Compound & Symmetry & Case & Theory & WF [eV] \\
\hline
BaNi2N2 & I4/mcm, tetragonal & (213) facet & r²SCAN & 3.28 \\
BaCoZnAs2 & I-4m2, tetragonal & (001) facet & GGA-PBEsol & 1.48 \\
CdIn2PbAs4 & I-42m, tetragonal & (110) facet & r2SCAN+rVV10 & 4.65 \\
Nb4Mn6CoSi & P-3m1, trigonal & (10-10) facet, nonmagnetic calculation & GGA-PBEsol & 4.27 \\
TiNiP & Pnma, orthorhombic & (013) facet, nonmagnetic calculation & r²SCAN & 4.05 \\
MnFeSi & Pnma, orthorhombic & (101) facet & r²SCAN & 4.29 \\
ThFe2Ge2 & I4/mmm, tetragonal & (001) facet & r²SCAN & 2.83 \\
Al2W3N6 & Cm, monoclinic & (010) facet & r²SCAN & 4.46 \\
Ti2Si & I4/mcm, tetragonal & (332) facet & r²SCAN & 4.16 \\
ScTi2N2 & Immm & (011) surface & r²SCAN & 3.71 \\
MnCo8 & I4/mmm, tetragonal & (211) facet & r²SCAN & 4.44 \\
Ta4C3 & P4122, tetragonal & (210) facet & r²SCAN & 3.53 \\
ScMo2Re2C4 & P-3m1, trigonal & (01-14) facet & r²SCAN & 4.06 \\
Nb4W5Bi & P4/m & (110) surface & r²SCAN & 3.67 \\
ZrTc & Pm-3m, cubic & (221) facet & r²SCAN & 3.84 \\
Ga2IrO6 & P312 & (11-22) surface & r²SCAN & 6.75 \\
Mn4Pd & I4/m, tetragonal & (121) facet & r²SCAN & 4.38 \\
Fe7Co3Al10 & P2/m, monoclinic & (106) facet & GGA-PBEsol & 4.71 \\
Ti2Mn3Al & P63/mmc, hexagonal & (0001) facet & r²SCAN & 3.75 \\
Mg2V3Mo6N12 & P-31m & (11-20) surface & GGA-PBEsol & 3.91 \\
Ti4ZnN2 & Cmcm, orthorhombic & (023) facet & r²SCAN & 3.63 \\
W2B (ditungsten boride) & I4/mcm, tetragonal & (001) facet & GGA-PBEsol & 5.09 \\
YFeRu & Imma, orthorhombic & (001) facet & r²SCAN & 3.32 \\
LiSr6Ca4Cr6O26 & P-3, trigonal & (0001) facet & r²SCAN & 3.58 \\
MnB4 (manganese tetraboride) & Pnnm, orthorhombic & (101) facet & r²SCAN & 4.92 \\
TmB12C2 & Imma, orthorhombic & (011) facet & r²SCAN & 4.50 \\
Y9Fe4Ni2 & P-1, triclinic & (001) facet & r²SCAN & 3.12 \\
rock-salt chromium nitride & Fm-3m, cubic & (100) facet & r²SCAN & 3.57 \\
τ-manganese aluminum & - & (100) facet & r²SCAN & 4.10 \\
Y2CrNiSi4 & Pmmn & (105) surface & r²SCAN & 4.05 \\
Ta3CoB3 & Cmcm, orthorhombic & (001) facet & r²SCAN & 4.24 \\
Ti2V3N5 & C2/m, monoclinic & (201) facet & r²SCAN & 3.52 \\